Calculated properties

According to r2SCAN on HSE06 geometries, a complex of a beryllium substitutional on boron and a beryllium substitutional on boron in hexagonal BN (at the measured lattice, charge 0, spin 1, about C1 symmetry, nucleus: B with 3 N at 1.40 to 1.47 Å, 3.13 Å from the atom with the most spin) has a ¹¹B quadrupolar coupling constant C$_Q$ of 3.75 MHz and a N↑ − N↓ in the atom's Voronoi cell of -0.017 electrons.